Calculated properties

Al$_{3}$In$_{2}$Nd$_{3}$O$_{12}$ (Ia$\bar{3}$d, cubic) was studied in r²SCAN, where its change of the mean refractive index with pressure equals -0.33 10⁻³ per GPa, its largest stress-optic coefficient equals 2.67 per TPa, its largest acousto-optic figure of merit for longitudinal sound equals 0.21 10⁻¹⁵ s³/kg and its largest Brillouin figure n⁷p²/ρv equals 3.3 10⁻⁹ m² s/kg.

Within r2SCAN+rVV10, ordered CaSn$_{0.5}$Si$_{0.5}$O$_{2}$I (P$\bar{1}$, triclinic) is found to have a change of the mean refractive index with pressure of 31.46 10⁻³ per GPa, a largest stress-optic coefficient of 23.39 per TPa, a largest acousto-optic figure of merit for longitudinal sound of 51.95 10⁻¹⁵ s³/kg and a largest Brillouin figure n⁷p²/ρv of 898 10⁻⁹ m² s/kg.

chalcopyrite ZnGeAs$_{2}$ (I$\bar{4}$2d, tetragonal) was studied in r²SCAN, where its change of the mean refractive index with pressure equals -37.27 10⁻³ per GPa, its largest stress-optic coefficient equals 20.76 per TPa, its largest acousto-optic figure of merit for longitudinal sound equals 112.89 10⁻¹⁵ s³/kg and its largest Brillouin figure n⁷p²/ρv equals 4504.1 10⁻⁹ m² s/kg.

SnCs$_{2}$Br$_{2}$F$_{2}$ (Pnma, orthorhombic) was studied in r2SCAN+rVV10, where its change of the mean refractive index with pressure equals 50.52 10⁻³ per GPa, its largest acousto-optic figure of merit for longitudinal sound equals 81.07 10⁻¹⁵ s³/kg and its largest Brillouin figure n⁷p²/ρv equals 534.5 10⁻⁹ m² s/kg.

Fr$_{4}$SeCl$_{2}$ (Cmmm, orthorhombic) was studied in r²SCAN, where its change of the mean refractive index with pressure equals 128.61 10⁻³ per GPa, its largest stress-optic coefficient equals 60.92 per TPa, its largest acousto-optic figure of merit for longitudinal sound equals 312.94 10⁻¹⁵ s³/kg and its largest Brillouin figure n⁷p²/ρv equals 1113 10⁻⁹ m² s/kg.

Within r2SCAN+rVV10, YCsO$_{2}$ (R$\bar{3}$m, rhombohedral) is found to have a change of the mean refractive index with pressure of 3.42 10⁻³ per GPa, a largest stress-optic coefficient of 3.91 per TPa, a largest acousto-optic figure of merit for longitudinal sound of 1.49 10⁻¹⁵ s³/kg and a largest Brillouin figure n⁷p²/ρv of 69.0 10⁻⁹ m² s/kg.

ordered CuGa$_{0.6}$Al$_{0.4}$Se$_{1.8}$S$_{0.2}$ (C2, monoclinic) was studied in r²SCAN, where its change of the mean refractive index with pressure equals -11.22 10⁻³ per GPa, its largest stress-optic coefficient equals 33.64 per TPa, its largest acousto-optic figure of merit for longitudinal sound equals 39.46 10⁻¹⁵ s³/kg and its largest Brillouin figure n⁷p²/ρv equals 221.6 10⁻⁹ m² s/kg.

Ti$_{2}$Tl$_{6}$O$_{6}$S (C2/m, monoclinic) was studied in r2SCAN+rVV10, where its change of the mean refractive index with pressure equals 99.94 10⁻³ per GPa, its largest acousto-optic figure of merit for longitudinal sound equals 551.18 10⁻¹⁵ s³/kg and its largest Brillouin figure n⁷p²/ρv equals 3449 10⁻⁹ m² s/kg.